[PBEsol ΔSCF on r²SCAN+rVV10 geometries] β-Si3N4(0001) surface with 6.0 NH2 and 6.0 NH groups per nm², Hf atom (bonded to 4 Cl, and to N of the surface) of intact adsorbed HfCl4, adsorbed at an areal density of 0.67/nm² (remark: not checked against measurements; less sure, as electrons probably drifted into a level that the hole pulls down; less sure for a transition metal in a compound): shift in Hf 4f7/2 core ionisation energy relative to hafnium attached to 4 Cl in HfCl4 gas = -2.67 eV
[r²SCAN-D4//ωB97X-D3(BJ)] gas-phase dissociation Zr(CH2SiMe3)Cl3 → Zr(CH2SiMe3)Cl2 + Cl (remark: not checked against measurements): bond dissociation energy at 0 K = 5.15 eV
[ωB97X-D3(BJ)] gaseous MoCl4F: dipole moment = 0.47 D
[r²SCAN + a Boltzmann size-effect model] LiRhAl2 (space group No. 225), (110)-oriented single crystal, current in the (110) plane at 90° to [1-10], completely diffuse boundary scattering at the surfaces (remark: not checked against measurements; its bulk resistivity comes from a calculation that missed its lab check): resistivity of a 5 nm wide square wire at 295 K = 26.2 μΩ-cm, resistivity of a 10 nm wide square wire at 295 K = 17.4 μΩ-cm, resistivity of a 20 nm wide square wire at 295 K = 12.8 μΩ-cm
[ωB97M-V//r²SCAN+rVV10] Si(111) terminated with one H per outermost Si atom, etch step (*Si)SiH3 + HF(g) → *SiH + SiH3F(g) (HF breaking the last Si-Si back bond), cell area 1.15 nm² (remark: not checked against measurements): E_ads before reaction (negative = bound) = -0.12 eV, E_rxn, isolated reactants to isolated products = -0.98 eV, reaction energy to the adsorbed products, referenced to the separated reactants, excluding desorption = -1.11 eV, desorption energy (E_des) of the gas-phase product = 0.13 eV
[PBEsol ΔSCF on r²SCAN+rVV10 geometries] SiO2 (amorphous, 4.1 surface OH per nm²), C atom (in a molecule with no bond to the surface; bonded to 3 H and N; one of 3 alike) of intact adsorbed NMe3, adsorbed at an areal density of 0.69/nm² (remark: its lab check passed, but had no case like this; one small patch, and a learned potential made the glass; the surface is metastable, as it has a lower form; at best metastable, as a reacted form is lower): binding energy E_b of the carbon 1s level with respect to the vacuum level of the surface without adsorbates (calibrated to one measured line) = 291.81 eV
[r²SCAN+rVV10] amorphous SiOCN with 11 at.% H (Si40O40N18C10H14 model), one HF molecule, saddle point at a single cell's diffusion bottleneck, whose center is 2.55 Å from the closest atom of the guest-free glass, closest contact d(H–O) = 2.33 Å (remark: the glass is a bond-switching model; for the intact gas, which may also react with the glass): overall charge on the molecule by Bader partitioning = -0.03 e, intramolecular bond distance = 0.937 Å, displacement of the most displaced atom of the amorphous host = 0.06 Å, distortion energy of the glass matrix = 0.03 eV
[ωB97X-D3(BJ)] gaseous SbCl2(OEt)⁺, doublet, cation of: dichloro(ethoxo)antimony (remark: the ion is at best metastable): Hirshfeld charge of the antimony atom = 0.73 e, Hirshfeld charge on each Cl atom = -0.06 e, ethoxide ligand charge (Hirshfeld) = 0.38 e, Hirshfeld spin population on the Sb atom = 0.01, per-atom Cl Hirshfeld spin population = 0.00, OEt Hirshfeld spin population = 0.97